Simulation summary

When the (11-20) surface of MgScS2 (R-3m) (3.6 Å film) is calculated with HSE06 hybrid DFT, the work function Φ is 2.78 eV.

We ran TM on a (110)-oriented NbRh2Al surface (P4/mmm, #123) (8.1 Å thick layer) and found that its work function Φ is 4.61 eV.

When a (110)-oriented MgMnAu2 surface (P4/mmm, #123) (11.3 Å thick layer) is calculated with r2SCAN meta-GGA, the work function Φ is 4.26 eV.

We ran DFT-LDA on the (100) surface of MoAl4 (I4/m) (16.4 Å film) and found that its work function Φ is 4.70 eV.

We ran DFT (PBEsol) on a (010)-oriented Y3Au2Ge4 surface (C2/m, #12) (6.6 Å thick layer) and found that its work function Φ is 4.15 eV.

We ran r2SCAN meta-GGA on a film with its surfaces parallel to the (001) planes of NiCuTe (around 12 Å in thickness, indices relative to the ordered structure's axes, outermost Cu exchanged for Fe) and found that its work function Φ is 4.10 eV.

We ran WC on a (001)-oriented Au8AgIn2 surface (Immm, #71) (5.9 Å thick layer) and found that its work function Φ is 4.61 eV.

When a (100)-oriented PrSF surface (P4/nmm, #129) (5.8 Å thick layer) is calculated with DFT (PBEsol), the work function Φ is 4.28 eV.

We ran r2SCAN meta-GGA on a (10-10)-oriented ScNiSn surface (P-62m, #189) (6.2 Å thick layer) and found that its work function Φ is 3.73 eV.

We ran DFT (PBEsol) on a (010)-oriented WIrO4 surface (Cmmm, #65) (10.0 Å thick layer) and found that its work function Φ is 4.76 eV.

We ran DFT (PBEsol) on a (100)-oriented ZrIn2Ga surface (I4/mmm, #139) (4.1 Å thick layer) and found that its work function Φ is 3.97 eV.

When a (100)-oriented TiNb4 surface (C2/m, #12) (13.4 Å thick layer) is calculated with r2SCAN meta-GGA, the work function Φ is 3.62 eV.

When a (11-20)-oriented IrNi2Sb6 surface (P-31m, #162) (13.3 Å thick layer) is calculated with DFT (PBEsol), the work function Φ is 4.66 eV.

When a (010)-oriented ZrWMoN2 surface (Cc, #9) (7.8 Å thick layer) is calculated with HSE06 hybrid DFT, the work function Φ is 3.23 eV.

When a film with its surfaces parallel to the (10-10) planes of CaMgAu2 (around 9 Å in thickness, indices relative to the ordered structure's axes, outermost Au exchanged for Zn) is calculated with r2SCAN meta-GGA, the work function Φ is 3.48 eV.

We ran HSE06 hybrid DFT on a (110)-oriented FeCo2Pt surface (P4mm, #99) (3.7 Å thick layer) (remark: doubtful: the cells may be in different spin or electronic states, so their differences needn't come from the stated change) and found that its work function Φ is 4.53 eV.

When a (100)-oriented ZrTi4Ir surface (C2/m, #12) (12.1 Å thick layer) is calculated with DFT (PBEsol), the work function Φ is 3.53 eV.

We ran r2SCAN meta-GGA on the (11-20) surface of CeGa2 (P6/mmm) (4.2 Å film) and found that its work function Φ is 3.66 eV.

When a film with its surfaces parallel to the (001) planes of SrZn (approximately 12 Å thick, with Si on the outermost Zn sites) is calculated with r2SCAN meta-GGA (remark: doubtful: the cells may differ in a second way, such as a distortion that only some of them made, so their differences needn't come from the stated change), the work function Φ is 2.35 eV.

When the (001) surface of Pd13Sn2 (P-1) (15.4 Å film) is calculated with DFT (PBEsol), the work function Φ is 4.82 eV.

We ran r²SCAN+D3(BJ) on a (110)-oriented Zr4AuIn3 surface (P4/mmm, #123) (8.8 Å thick layer) and found that its work function Φ is 3.89 eV.

We ran vdW-DF2 on a (11-20)-oriented Ti2GeN surface (R-3m, #166) (9.0 Å thick layer) and found that its work function Φ is 3.87 eV.

When a two-dimensional (2D) nanosheet of MnCoSe2 (P-4m2, #115) (number of layers: 3) is calculated with MVS (remark: doubtful), the work function Φ is 5.48 eV.

When a film with its surfaces parallel to the (111) planes of Ag3ZnIn8 (approximately 11 Å thick, with Ga on the outermost In sites) is calculated with DFT (PBEsol) (remark: doubtful), the work function Φ is 4.16 eV.